Computed values

## Al [Fm-3m], compression ∥ [110], all other σij = 0
PBEsol results
remark: past the first instability in r2SCAN
compressive true stress σ_true at 25% compressive strain: 114.1 GPa
compressive true stress σ_true at 25.5% compressive strain: 118.5 GPa

## Rh [Fm-3m], compression ∥ [111], all other σij = 0
PBEsol results
remark: past the first instability in r2SCAN
compressive true stress σ_true at 12% compressive strain: 73.5 GPa
compressive true stress σ_true at 14% compressive strain: 81.2 GPa
compressive true stress σ_true at 15.1% compressive strain: 81.9 GPa
compressive true stress σ_true at 16% compressive strain: 81.8 GPa
compressive true stress σ_true at 16.5% compressive strain: 79.5 GPa
compressive true stress σ_true at 17% compressive strain: 77.2 GPa

## TiSi2 [Fddd], C54 structure, axes b < a < c, in compression along [001], other stresses relaxed
r2SCAN results
compressive true stress σ_true at 12% compressive strain: 66.0 GPa
compressive true stress σ_true at 14% compressive strain: 77.4 GPa

## Ta [Im-3m], in compression along [110], other stresses relaxed
PBEsol results
compressive true stress σ_true at 11.2% compressive strain: 14.3 GPa
compressive true stress σ_true at 12% compressive strain: 14.2 GPa
compressive true stress σ_true at 12.5% compressive strain: 13.8 GPa
compressive true stress σ_true at 13% compressive strain: 13.3 GPa
compressive true stress σ_true at 14% compressive strain: 11.2 GPa

## NbLiO3 [R3c], structure type LiNbO3, compressive load ∥ [0001], other σij = 0
RPBE results
remark: past the first instability in r2SCAN
compressive true stress σ_true at 30% compressive strain: 58.2 GPa

## C [Fd-3m], compression ∥ [111], all other σij = 0
RPBE results
compressive true stress σ_true at 29% compressive strain: 471.0 GPa
compressive true stress σ_true at 30% compressive strain: 410.4 GPa

## Cu [Fm-3m], compression ∥ [110], all other σij = 0
PBEsol results
remark: past the first instability in r2SCAN
compressive true stress σ_true at 20% compressive strain: 140.6 GPa
compressive true stress σ_true at 22% compressive strain: 176.7 GPa
compressive true stress σ_true at 24% compressive strain: 220.7 GPa
compressive true stress σ_true at 26% compressive strain: 272.9 GPa
compressive true stress σ_true at 28% compressive strain: 334.9 GPa
compressive true stress σ_true at 30% compressive strain: 408.4 GPa

## InP [F-43m], compression ∥ [110], all other σij = 0
PBEsol results
remark: past the first instability in r2SCAN
compressive true stress σ_true at 14% compressive strain: 15.5 GPa
compressive true stress σ_true at 16% compressive strain: 17.7 GPa
compressive true stress σ_true at 17% compressive strain: 18.6 GPa
compressive true stress σ_true at 18% compressive strain: 18.8 GPa
compressive true stress σ_true at 19% compressive strain: 18.5 GPa
compressive true stress σ_true at 20% compressive strain: 15.5 GPa